First-principles data

crystal  space group  case  functional  average DOS within approximately ±0.4 eV of the Fermi level [states/eV per atom]
PdNiGeSi  P2₁, monoclinic  substitutional Pt impurity at the Ni site, 1-in-8 replacement  AM05  0.334